Compound  System  Theory  Remark  Result
cuprite Cu2O  N_O–Cl_O center, most stable configuration of each charge state  DD-r2SCAN  not checked against measurements  lowest principal value of the elastic dipole (positive if it expands the crystal) (charge 0) 8.7 eV; middle principal value of the elastic dipole (positive if it expands the crystal) (charge 0) 9.8 eV; highest principal value of the elastic dipole (positive if it expands the crystal) (charge 0) 10.6 eV
amorphous Ga-Zn-O with Ga:Zn = 1:1  O atom (bonded to 2 Ga and 2 Zn; 3.59 Å from the defect) at an O vacancy holding one H (charge -1; as H on metal; the missing O was bonded to 2 Ga and 1 Zn; nearest metals Zn at 1.7 Å, Ga at 1.9 Å, Zn at 2.5 Å, Zn at 3.0 Å and Ga at 3.1 Å)  r2SCAN  such values missed their lab check; a learned potential made the glass; metals trap two of the electrons; includes a lasting rearrangement of the glass  quadrupole coupling C_Q of ¹⁷O 2.70 MHz; field-gradient asymmetry η 0.40
rocksalt MgO  point defect Ni_Mg, total magnetization (μB): 2 for q = 0, 1 for q = -1  HISS  this method missed its lab check  transition level above valence band (0/-1) 6.07 eV; transition level below conduction band (0/-1) 1.74 eV
V_O near the amorphous-Al2O3/ZnO(11-20) interface  2.3 Å into the ZnO from interface 1, total charge 0, reaction: the O vacancy + H2 → 2 H on its cations  r2SCAN+rVV10 + transition-state theory with a kT/h prefactor  one path at one site in one model; more than one step, with one saddle converged; not checked against measurements  log10 of the zero-point-corrected reverse rate per second (at 125 °C) -3.5; log10 of the zero-point-corrected reverse rate per second (at 400 °C) 3.4